Mg2Ir3Zn3 (Amm2), (010) surface, 17.8 Å film / LDA (remark: doubtful: it includes the strain energy of another functional's geometry) / surface energy γ: 2.07 J/m^2
SrCa3Cu4 intermetallic (P3m1), (11-20) face, 6.2 Å film / HISS (remark: doubtful: it includes the strain energy of another functional's geometry) / surface energy γ: 0.69 J/m^2
scandium indium gallium nitride ScIn3GaN5 (Imm2), (100) face, 3.4 Å film / HSE06 (remark: doubtful: it includes the strain energy of another functional's geometry) / surface energy γ: 1.03 J/m^2
La6P5S (C2/m), (010) surface, 12.6 Å film / r2SCAN+D4 / surface energy γ: 1.51 J/m^2
Y2Au2Bi intermetallic (P4/mbm), (100) face, 7.9 Å film / rev-vdW-DF2 (remark: doubtful: it includes the strain energy of another functional's geometry) / surface energy γ: 1.17 J/m^2
U2Ru2Sn intermetallic (P4/mbm), (100) face, 3.7 Å film / mBEEF (remark: doubtful: it includes the strain energy of another functional's geometry) / surface energy γ: 1.66 J/m^2
barium ruthenium nitride Ba3RuN3 (P6_3/m), (0001) face, 10.9 Å film / HISS (remark: doubtful: it includes the strain energy of another functional's geometry) / surface energy γ: 0.46 J/m^2
TbSeO3Cl (Pnma), (010) surface, 7.0 Å film / r²SCAN / surface energy γ: 0.43 J/m^2
Y6C2NTe3 (C2/m), (010) face, 16.9 Å film / SOGGA (remark: doubtful: it includes the strain energy of another functional's geometry) / surface energy γ: 1.34 J/m^2
Mg6Si2N (Fm-3m), (111) face, 14.6 Å film / LDA (remark: doubtful: it includes the strain energy of another functional's geometry) / surface energy γ: 0.84 J/m^2
NbMnRuIr intermetallic (F-43m), (110) face, 6.5 Å film / vdW-DF (remark: doubtful: it includes the strain energy of another functional's geometry) / surface energy γ: 2.16 J/m^2
Ti4Nb3Pt2 intermetallic (P-3m1), (0001) face, 8.4 Å film / LDA (remark: doubtful: it includes the strain energy of another functional's geometry) / surface energy γ: 3.85 J/m^2
Sc4Ru2PdGa intermetallic (R-3m), (11-20) face, 11.4 Å film / HSEsol (remark: doubtful: it includes the strain energy of another functional's geometry) / surface energy γ: 1.80 J/m^2
GeO2 (Pnma), (100) face, 9.7 Å film / MACE-MPA-0+D3(BJ) (machine-learned potential) / surface energy γ: 1.49 J/m^2
strontium ruthenium zinc phosphide SrRuZnP (P4/nmm), (101) face, 11.1 Å film / HSE06 (remark: doubtful: it includes the strain energy of another functional's geometry) / surface energy γ: 0.86 J/m^2
AgInBi intermetallic (Immm), (100) face, 4.2 Å film / HSE06 (remark: doubtful: it includes the strain energy of another functional's geometry) / surface energy γ: 0.48 J/m^2